Relaxed structures from a DFT study of Au on Al's site in Al8SbAs7 (F-43m)

They can include metastable forms and reference structures, such as a clean host or a free molecule. Learned potentials proposed many of the starting structures, and made any amorphous part.

A periodic cell (Al31As28AuSb4, charge -2), relaxed in HSE06:
64
Lattice="0 11.485 0 -11.485 0 0 0 0 11.485" pbc="T T T"
As -2.866 2.869 -0.001
Sb -5.742 5.743 0.046
As -0.003 5.732 0.002
As -8.617 8.619 -0.001
As -5.753 11.483 0.002
Sb -11.361 0.124 0.127
Al -4.309 1.43 1.433
Al -10.056 7.176 1.432
Al -1.437 10.048 1.426
Al -7.29 4.195 1.471
Al -1.444 4.31 1.465
Al -4.233 7.253 1.49
Al -7.176 10.042 1.466
Au -9.757 1.732 1.676
As -2.859 -0.001 2.86
As -5.753 2.858 2.869
As -0.094 2.932 2.931
As -8.628 5.732 2.869
As -2.883 5.759 2.878
As -5.727 8.603 2.878
As -0.001 8.626 2.861
As -8.555 11.394 2.93
Al -7.254 1.449 4.236
Al -10.035 4.23 4.236
Al -1.436 1.458 4.301
Al -4.322 4.303 4.298
Al -7.182 7.163 4.299
Al -1.479 7.238 4.251
Al -4.247 10.006 4.251
Al -10.027 10.05 4.301
As -11.482 0.003 5.728
As -8.62 2.865 5.734
As -2.884 2.878 5.742
As -5.747 5.738 5.74
As -8.607 8.602 5.741
As -2.867 8.618 5.749
Sb -5.712 0.023 5.772
Sb -11.461 5.773 5.771
Al -10.055 1.431 7.177
Al -7.186 4.299 7.17
Al -1.492 4.253 7.229
Al -4.312 7.173 7.176
Al -7.232 9.993 7.229
Al -1.423 10.063 7.176
Al -4.219 1.508 7.261
Al -9.977 7.267 7.261
As -2.848 -0.001 8.632
As -5.732 2.877 8.602
As -0.011 2.866 8.616
As -2.874 5.747 8.62
As -8.609 5.754 8.602
As -5.738 8.611 8.62
As -0.001 8.637 8.632
As -8.619 11.475 8.616
Al -7.173 1.446 10.034
Al -10.04 4.312 10.034
Al -4.263 4.254 10.011
Al -7.231 7.223 10.012
Al -1.436 1.436 10.056
Al -1.427 7.177 10.058
Al -10.049 10.049 10.056
Al -4.308 10.058 10.058
As -8.548 2.937 11.346
As -2.86 8.626 11.476

A periodic cell (Al31As28AuSb4, charge +2), relaxed in DD-RSH-CAM:
64
Lattice="0 11.485 0 -11.485 0 0 0 0 11.485" pbc="T T T"
Sb -11.455 0.036 0.048
As -2.893 2.878 0.018
As -11.475 5.731 0
As -8.611 8.597 0.017
As -2.832 8.656 0
Al -4.326 1.421 1.434
Al -7.243 4.245 1.442
Al -1.44 4.31 1.403
Al -10.068 7.163 1.434
Al -7.179 10.052 1.4
Au -9.88 1.628 1.518
Al -4.233 7.258 1.461
Al -1.487 10.004 1.56
As -5.747 2.882 2.843
As -8.61 5.738 2.842
As -2.893 0.011 2.885
As -2.884 5.733 2.871
As -11.477 8.599 2.883
As -5.76 8.605 2.87
As -0.108 2.837 2.968
As -8.647 11.392 2.962
Al -7.269 1.561 4.213
Al -9.935 4.218 4.214
Al -1.517 7.236 4.231
Al -4.257 9.972 4.23
Al -4.336 4.312 4.303
Al -7.181 7.153 4.301
Al -1.499 1.383 4.388
Al -10.104 9.998 4.382
As -2.898 2.89 5.742
Sb -0.024 5.735 5.733
As -5.741 5.75 5.736
As -8.601 8.594 5.739
Sb -5.756 11.466 5.732
As -8.616 2.875 5.782
As -2.877 8.613 5.759
As -0.018 11.471 5.772
Al -10.07 1.42 7.176
Al -4.252 1.53 7.238
Al -7.158 4.333 7.175
Al -1.516 4.251 7.241
Al -9.96 7.24 7.239
Al -4.317 7.172 7.176
Al -7.24 9.972 7.239
Al -1.44 10.049 7.189
As -8.588 0.029 8.592
As -11.46 2.901 8.593
As -5.727 2.896 8.596
As -8.596 5.762 8.597
As -2.861 5.773 8.62
As -5.717 8.628 8.619
As -0.011 8.633 8.646
As -2.858 11.478 8.644
Al -7.133 1.45 10.01
Al -1.487 1.594 9.976
Al -4.247 4.271 9.977
Al -10.037 4.351 10.014
Al -7.219 7.243 9.977
Al -9.896 10.005 9.977
Al -1.427 7.173 10.081
Al -4.315 10.061 10.079
As -8.568 2.913 11.343
As -5.755 0.013 11.483
Sb -5.727 5.762 11.478

A periodic cell (Al31As28AuSb4, charge +1, net moment 1 μB), relaxed in DD-RSH-CAM:
64
Lattice="0 11.485 0 -11.485 0 0 0 0 11.485" pbc="T T T"
Sb -11.465 0.021 0.045
As -2.9 2.881 0.012
As -8.605 8.586 0.012
Al -4.33 1.417 1.43
Al -7.249 4.238 1.438
Al -1.459 4.32 1.417
Al -10.069 7.156 1.429
Al -7.166 10.027 1.417
Au -9.882 1.604 1.521
Al -4.238 7.248 1.473
Al -1.492 9.994 1.56
As -5.76 2.868 2.842
As -8.618 5.726 2.842
As -2.899 0.002 2.886
As -0.131 2.843 2.921
As -2.894 5.737 2.874
As -11.484 8.587 2.886
As -5.749 8.592 2.874
As -8.644 11.355 2.921
Al -7.276 1.514 4.208
Al -9.972 4.21 4.208
Al -1.518 7.226 4.249
Al -4.26 9.968 4.249
Al -4.34 4.301 4.299
Al -7.185 7.146 4.299
Al -1.491 1.398 4.364
Al -10.089 9.995 4.364
As -8.626 2.86 5.748
As -2.899 2.882 5.742
As -5.745 5.74 5.735
Sb -0.012 5.727 5.728
As -8.605 8.587 5.742
Sb -5.759 11.474 5.728
As -2.873 8.613 5.763
As -0.015 11.471 5.754
Al -10.068 1.418 7.169
Al -4.248 1.513 7.239
Al -1.512 4.248 7.234
Al -7.174 4.312 7.16
Al -9.973 7.238 7.239
Al -4.318 7.168 7.175
Al -7.238 9.974 7.234
Al -1.434 10.053 7.189
As -8.593 0.02 8.593
As -11.466 2.893 8.593
As -5.734 2.884 8.587
As -8.602 5.752 8.587
As -2.865 5.763 8.616
As -5.723 8.621 8.616
As -0.005 8.634 8.646
As -2.852 11.482 8.646
Al -7.144 1.449 10.016
Al -1.478 1.581 10.001
Al -10.038 4.342 10.016
Al -4.256 4.262 9.976
Al -7.224 7.231 9.976
Al -9.905 10.008 10.001
Al -1.429 7.172 10.073
Al -4.314 10.058 10.073
As -8.574 2.912 11.341
As -5.759 0.002 11.481
As 0 5.727 11.481
Sb -5.73 5.756 11.475
As -2.841 8.645 11.484

A periodic cell (Al31As28AuSb4), relaxed in DD-RSH-CAM:
64
Lattice="0 11.485 0 -11.485 0 0 0 0 11.485" pbc="T T T"
Sb -11.46 0.026 0.05
As -2.885 2.867 0.005
As -8.619 8.601 0.005
Al -4.326 1.42 1.431
Al -7.245 4.241 1.441
Al -1.44 4.294 1.426
Al -10.066 7.16 1.431
Al -7.192 10.046 1.426
Au -9.861 1.625 1.513
Al -4.24 7.247 1.478
Al -1.487 9.999 1.51
As -5.759 2.868 2.85
As -8.618 5.728 2.85
As -0.093 2.859 2.945
As -2.885 5.731 2.868
As -5.755 8.602 2.868
As -0.005 8.598 2.875
As -8.628 11.393 2.945
As -2.888 11.482 2.875
Al -7.265 1.501 4.228
Al -9.985 4.221 4.228
Al -1.508 7.223 4.245
Al -4.263 9.978 4.245
Al -1.477 1.405 4.348
Al -4.333 4.299 4.298
Al -7.187 7.153 4.298
Al -10.081 10.009 4.348
As -2.895 2.876 5.739
As -5.747 5.739 5.733
Sb -0.004 5.737 5.737
As -8.61 8.592 5.74
As -2.878 8.608 5.75
Sb -5.749 11.482 5.737
As -8.62 2.866 5.753
As -0.016 11.47 5.754
Al -10.066 1.421 7.173
Al -4.247 1.503 7.238
Al -1.505 4.245 7.231
Al -7.175 4.311 7.168
Al -9.984 7.239 7.238
Al -4.319 7.167 7.173
Al -7.242 9.981 7.231
Al -1.441 10.045 7.186
As -8.607 0.008 8.602
As -11.478 2.879 8.602
As -5.731 2.879 8.59
As -8.607 5.755 8.59
As -2.869 5.753 8.613
As -5.733 8.617 8.613
As -0.008 8.62 8.63
As -2.866 11.478 8.63
Al -7.157 1.449 10.019
Al -1.476 1.517 10.002
Al -10.037 4.33 10.019
Al -4.254 4.254 9.986
Al -7.232 7.232 9.986
Al -9.969 10.01 10.002
Al -1.432 7.167 10.067
Al -4.319 10.054 10.067
As -8.546 2.94 11.344
As -5.762 0.001 11.482
As 0 5.724 11.482
Sb -5.727 5.759 11.482
As -2.857 8.63 11.479

A periodic cell (Al31As28AuSb4, charge -1, net moment 1 μB), relaxed in DD-RSH-CAM:
64
Lattice="0 11.485 0 -11.485 0 0 0 0 11.485" pbc="T T T"
Sb -11.451 0.037 0.048
Sb -5.742 5.745 0.003
Al -4.332 1.418 1.421
Al -7.274 4.213 1.433
Al -1.474 4.324 1.447
Al -10.069 7.156 1.421
Al -7.164 10.014 1.447
Al -4.247 7.241 1.48
Al -1.481 10.006 1.5
Au -9.888 1.6 1.597
As -5.774 2.853 2.848
As -8.635 5.714 2.848
As -0.14 2.889 2.883
As -2.906 5.75 2.873
As -5.738 8.581 2.873
As -0.005 8.597 2.871
As -8.599 11.348 2.883
As -2.891 11.483 2.871
Al -7.28 1.44 4.203
Al -10.048 4.207 4.203
Al -1.508 7.225 4.249
Al -4.263 9.979 4.249
Al -1.465 1.443 4.311
Al -4.344 4.291 4.292
Al -7.196 7.143 4.292
Al -10.044 10.022 4.312
Sb -5.742 0.005 5.742
As -8.638 2.849 5.708
As -2.902 2.872 5.739
Sb -11.482 5.745 5.742
As -5.757 5.73 5.732
As -8.615 8.585 5.739
As -0.01 11.477 5.719
As -2.874 8.613 5.753
Al -7.199 4.288 7.146
Al -10.068 1.419 7.157
Al -4.245 1.498 7.243
Al -1.508 4.247 7.221
Al -9.99 7.242 7.243
Al -4.322 7.165 7.168
Al -7.24 9.979 7.221
Al -1.428 10.059 7.174
As -8.611 0.001 8.595
As -2.855 -0.001 8.63
As -5.749 2.869 8.584
As -0.001 2.876 8.595
As -8.618 5.739 8.585
As -2.877 5.75 8.61
As -5.738 8.61 8.61
As -0.003 8.632 8.63
Al -7.176 1.448 10.031
Al -1.472 1.515 10.019
Al -4.271 4.248 9.979
Al -10.039 4.311 10.031
Al -7.239 7.216 9.979
Al -9.973 10.015 10.019
Al -1.433 7.173 10.056
Al -4.314 10.054 10.056
As -8.59 2.897 11.362
As -2.895 2.878 11.484
As -0.014 5.724 11.475
As -8.609 8.592 11.484
As -2.861 8.626 11.477
As -5.763 11.473 11.475

A periodic cell (Al31As28AuSb4, charge -2), relaxed in DD-RSH-CAM with forces of up to 0.10 eV/Å left:
64
Lattice="0 11.485 0 -11.485 0 0 0 0 11.485" pbc="T T T"
As -2.861 2.865 0.004
Sb -5.743 5.742 0.047
As -8.62 8.624 0.004
Sb -11.351 0.135 0.138
Al -4.312 1.427 1.429
Al -10.058 7.174 1.43
Al -1.434 10.051 1.421
Al -7.294 4.191 1.469
Al -1.445 4.313 1.465
Al -4.23 7.257 1.491
Al -7.174 10.041 1.465
Au -9.744 1.746 1.689
As -2.855 0.003 2.855
As -5.755 2.854 2.867
As -0.101 2.932 2.931
As -8.631 5.73 2.867
As -2.885 5.759 2.876
As -11.483 8.63 2.855
As -5.727 8.601 2.876
As -8.555 11.387 2.93
Al -7.255 1.444 4.236
Al -10.04 4.229 4.235
Al -1.48 7.243 4.244
Al -4.242 10.005 4.243
Al -1.437 1.456 4.302
Al -4.325 4.303 4.296
Al -7.183 7.161 4.296
Al -10.028 10.049 4.301
As -11.483 0.002 5.728
As -8.622 2.863 5.731
As -2.887 2.877 5.738
As -5.746 5.74 5.742
As -8.609 8.599 5.738
As -2.867 8.618 5.746
Sb -5.707 0.025 5.777
Sb -11.459 5.778 5.777
Al -10.056 1.43 7.176
Al -1.494 4.245 7.232
Al -7.188 4.298 7.167
Al -4.309 7.176 7.179
Al -7.24 9.99 7.233
Al -1.424 10.061 7.178
Al -4.212 1.514 7.271
Al -9.972 7.274 7.27
As -5.735 2.878 8.602
As -0.009 2.862 8.619
As -2.873 5.745 8.62
As -8.608 5.751 8.601
As -5.74 8.612 8.621
As -0.002 8.641 8.635
As -8.624 11.476 8.619
As -2.845 11.483 8.634
Al -7.173 1.444 10.032
Al -4.258 4.247 10.011
Al -10.041 4.312 10.032
Al -7.239 7.227 10.011
Al -1.434 1.433 10.059
Al -1.43 7.18 10.057
Al -10.052 10.051 10.059
Al -4.305 10.056 10.057
As -8.548 2.937 11.338
As -0.006 5.732 11.482
As -2.858 8.627 11.477
As -5.753 11.479 11.483
